transition-state theory on rev-vdW-DF2//r2SCAN+rVV10 predicts that the reaction MoOCl3* + H2 → MoHCl3(OH)* (with further changes of bonds) on amorphous HfO2 surface with 6.7 OH groups per nm² following the reaction MoOCl4 → MoOCl3* + Cl* (in-plane cell area 1.19 nm², pressure of the gas 10 Pa) (remark: not checked against measurements; one patch of a glass that a learned potential made; other bonds change too; the precursor's own reaction is doubtful; the reference surface relaxed to a lower form; with estimated vibrations) has a log10 of the forward rate constant from the adsorbed state (s⁻¹) at 250 °C of -7.7.

transition-state theory on r2SCAN+rVV10 gives tricarbonyl(trimethylenemethane)ruthenium adsorbed on a full inhibitor layer of trimethoxy(phenyl)silane (bound by SiPh(OMe)3 + H* → SiC8H11O2* + CH4O; 2.1 per nm²) on amorphous SiO2 surface with an OH density of 4.1 nm⁻² (in-plane cell area 1.45 nm²) (remark: not checked against measurements; one patch of a glass that a learned potential made; the slab has a lower form; with estimated vibrations) an Arrhenius activation energy of molecular desorption at 250 °C of 0.57 eV, a log10 of the prefactor of molecular desorption in s⁻¹ at 250 °C of 17.6, a base-10 logarithm of the rate constant for desorption of the intact molecule in s⁻¹ at 150 °C of 10.8, a base-10 logarithm of the rate constant for desorption of the intact molecule in s⁻¹ at 250 °C of 12.1 and a base-10 logarithm of the rate constant for desorption of the intact molecule in s⁻¹ at 350 °C of 12.9.

rev-vdW-DF2//r2SCAN+rVV10 predicts that the reaction [C4H9S]* + Mo(C6H6)2 → [C4H9S]Mo(C6H6)* + C6H6 at a full inhibitor layer of butanethiol (bound by BuSH → C4H9S* + ½ H2; 5.9 per nm²), less one molecule per cell, on clean (110) facet of Mo (in-plane cell area 1.54 nm²) (remark: not checked against measurements; a structure isn't fully relaxed; from a constrained structure, not a true saddle; its electronic state is in doubt) has an energy of the transition state with respect to the separated reactants of 5.06 eV.

r2SCAN+rVV10 predicts that polar o-ZrO2 with 6.25% of the cations replaced by Ti (ε = 0% (biaxial), (111) film, Zr30Ti2O64 SQS supercell, uniform P reversal along the tetragonal-mediated path) has a saddle-point volume per cation site of 33.79 Å^3 and a computed bandgap energy (at the transition state) of 3.57 eV.

PBEsol on r2SCAN geometries gives an extra La atom in organosilicate glass (SiCOH) with one methyl group to each Si (charge +1, mean over cells) (remark: not checked against measurements; the glass is a bond-switching model; charge or spin leaves the guest in some cells; a saddle is unconfirmed; a lower path may be missing) a migration barrier over 10 Å from the lowest-energy site of 3.36 eV.

r²SCAN predicts that an O atom (neighbours Ga at 1.87 Å (which has 4 O), Zn at 1.97 Å (4 O), Zn at 2.00 Å (4 O), In at 2.20 Å (6 O)) in a-InGaZnO4 (cooling rate 3 K/ps) (sample 7, generated by quenching, no defect introduced) (remark: not checked against measurements; a learned potential made the glass) has an O 1s XPS binding energy shift (initial-state approximation) referenced to the mean of all O sites in the defect-free film of 0.30 eV.

r²SCAN predicts that Cl substituting for Rh at the Σ3 (111)[1-10] symmetric tilt grain boundary in RhAl with the CsCl structure (replacing the most tightly squeezed rhodium atom, one solute atom for every 0.61 nm²) (remark: not checked against measurements) has a segregation energy from substitutional solution in the RhAl bulk (negative when the solute is bound) of -2.18 eV.

PBEsol gives Ca-doped rocksalt Al0.75Sc0.25N with 6.25% cation substitution and charge-compensating vacancies on 2.08% of the nitrogen sites (σ = 0, single SQS configuration, Al33Sc12Ca3N47) (remark: the same calculation in r2SCAN+rVV10 missed its lab check) an energy relative to the wurtzite phase of 69.5 meV per formula unit.

B3LYP-D4/C-PCM gives the second transition state in the aqueous cleavage of the Si-Br bond of Si(SiH3)3-Br (a cluster model of silicon after a halogen's etch) by HF (2 further explicit waters, etchant at 1 mol/L, associative path; at this point: Si-Br breaks and H transfer) a length of the Si–Br bond to the leaving group of 3.387 Å and an absolute value of the imaginary frequency of 68 cm⁻¹.

r²SCAN predicts that calcium fluoride (CaF2) (Fm-3m, No. 225) (fluorite structure, (001)[110] shear, other stress components relaxed) (remark: past the first instability in r2SCAN) has a volumetric strain at a shear strain of 21% of 1.9 %, a volumetric strain at a shear strain of 24.5% of 2.7 %, a volumetric strain at a shear strain of 26.1% of 3.2 %, a volumetric strain at a shear strain of 28% of 3.8 % and a volumetric strain at a shear strain of 31.5% of 5.3 %.

optB88-vdW//rev-vdW-DF2 predicts that the CHNC(CH3)NC adsorbate on Ru(10-15) (remark: the same calculation in rev-vdW-DF2 missed its lab check) has an E_form (ref. CH4(g), NH3(g), H2(g)) of 3.98 eV.

RPBE predicts that Cl substituting for Si at the coincidence interface of tetragonal WSi2(110) with N-terminated TiN(111) (one solute atom per 0.71 nm², matched at 4:9 surface cells, rotated by 0.2°, TiN strained by 1.2% and 0.4%) (remark: not checked against measurements; an idealized interface, with no sites tried inside the TiN) has a min E_seg vs. substitutional solute in bulk WSi2 (E_seg < 0: segregation favored) of -2.78 eV.

HSE06 ΔSCF on r2SCAN+rVV10 geometries predicts that an O atom (in HMgO; bonded to H and Mg) of the adsorbed product of the step O-Mg(C5H5)* + H2O → O-Mg(OH)* + CpH (earlier: MgCp2 binds at O-H and loses Cp as CpH) on MgO(111) (hydroxylated, bridging OH: 13.1 nm⁻²) (adsorption density 1.09 nm⁻²) (remark: not checked against measurements; the product may have lower forms) has an oxygen 1s core-electron binding energy shift (ΔCEBE) from O bonded to 2 H in gaseous H2O of -6.37 eV.

RPBE-D3//r2SCAN+rVV10 gives HCl adsorbed at the bare (101) facet of anatase-phase TiO2 (molecularly adsorbed at 0.86 per nm²) (remark: not checked against measurements) an adsorption energy E_ads (negative = exothermic) of -0.44 eV.

rev-vdW-DF2 predicts that the reaction TiH(NH2)Cl* → TiH(NH2)* + Cl* on N/Ti-terminated TiN(100) (remark: this method puts whole depositions too far uphill) has a surface reaction energy ΔE, each adsorbate in its own cell of 1.11 eV.

DD-r2SCAN gives substitutional gallium on the hafnium site in ordered Hf0.5Zr0.5O2 (Pc, No. 7) (total magnetization (μB): 2 for q = +1, 1 for q = 0, metastable minimum for q = +1) (remark: the same atoms are lower as another defect) a ΔQ (+1/0) of 3.29 amu^½ Å and a peak atomic displacement for the +1/0 charge-state pair of 0.16 Å.

scalar-relativistic LDA predicts that the isolated neutral Ar–Sr diatomic system (collision: head-on, energy: CM frame, electronic state: lowest found) (remark: not checked against measurements) has a r_min at 1 eV of 2.374 Å, a r_min at 3 eV of 2.077 Å, a r_min at 10 eV of 1.747 Å, a r_min at 30 eV of 1.430 Å, a r_min at 100 eV of 1.083 Å and a r_min at 300 eV of 0.804 Å.

HSE06 gives a complex of substitutional oxygen on the nitrogen site and substitutional magnesium on the silicon site in β-silicon nitride (charge 0, spin 1/2, on the N site with 3 Si at a mean 1.74 Å, about C1 symmetry, nucleus: Si with 4 N at 1.73 to 1.74 Å, 3.34 Å from the atom with the most spin) an atomic spin population (Voronoi partitioning) of 0.000 electrons, a local p-channel spin population (PAW-sphere projection) of -0.001 electrons and an atomic d spin population ρ_d (PAW sphere) of 0.001 electrons.

r2SCAN ΔSCF on r2SCAN+rVV10 geometries predicts that an I atom (bonded to 3 Cu of the surface; one of 2 alike) of intact adsorbed SiH2I2 on uncovered (111) face of copper (adsorption density 1.14 nm⁻²) (remark: its lab check passed, but had no case like this; partly dissociated, with a bond stretched by over 18%; at best metastable, as a reacted form is lower) has an I 3d5/2 core-level binding energy relative to E_F (calibrated against one experimental peak) of 619.66 eV.

HSE06 ΔSCF on r2SCAN+rVV10 geometries gives a Si atom (in C3H9Si; bonded to 3 C, and to O of the surface) of the adsorbed product of the step O-H* + SiMe3Cl → O-SiMe3* + HCl on hydroxylated α-Al2O3(0001) slab carrying 15.3 bridging OH groups per square nanometer of surface (adsorption density 0.73 nm⁻²) (remark: its lab check passed, but had no case like this; the product may have lower forms) a BE(Si 2p3/2) relative to E_vac of the surface prior to adsorption (single-line experimental calibration) of 104.93 eV.

rev-vdW-DF2//r2SCAN+rVV10 gives the reaction HfCp(NMe2)3 → Hf(C5H5)(NMe2)2* + NMe2* (HfCp(NMe2)3 = (cyclopentadienyl)tris(dimethylamido)hafnium) at a full inhibitor layer of 1,3-dimethylimidazol-2-ylidene (bound by IMe → C5H7N2* + ½ H2; 3.4 per nm²) on clean (110) facet of W (in-plane cell area 1.48 nm²) (remark: not checked against measurements; from a constrained structure, not a true saddle; the inhibitors move aside, over an unknown barrier) an energy of the transition state with respect to the separated reactants of 4.98 eV, a ΔE‡ (from the adsorbed state) of 5.68 eV and a ΔE‡ shift of the TS level by the inhibitor (inhibited − uninhibited, best site on each) of 7.36 eV.

rev-vdW-DF2 predicts that the reaction Ru(CH2C(CH)CH2)(CO)3* → Ru(CO)3* + CH2C(CH)CH2* on Ru/Si-terminated CsCl-type RuSi(110) (remark: this method puts whole depositions too far uphill) has a surface reaction energy ΔE, each adsorbate in its own cell of -0.07 eV.

r²SCAN gives an ordered alloy with Sc on 1 of 6 Ga sites in GaN (P63mc) (wurtzite structure, neutral Ga5ScN6 cell of symmetry P31m, in tension along [0001], other stresses relaxed) an energy relative to the unstrained structure at 1% tensile strain of 1.0 meV/atom, an energy relative to the unstrained structure at 2.5% tensile strain of 6.2 meV/atom, an energy relative to the unstrained structure at 5% tensile strain of 24.5 meV/atom, an energy relative to the unstrained structure at 7.5% tensile strain of 54.7 meV/atom, an energy relative to the unstrained structure at 10% tensile strain of 95.4 meV/atom and an energy relative to the unstrained structure at 12.5% tensile strain of 144.2 meV/atom.

r2SCAN+rVV10 gives an isolated Ru adatom on Ta(110) with 25% Sb in the top layer (remark: this method missed its lab check on metal adatoms; probably depends on the cell's size; the added element's arrangement is assumed) an adatom adsorption energy E_ads (gas-phase atom as zero, negative if bound) of -6.262 eV.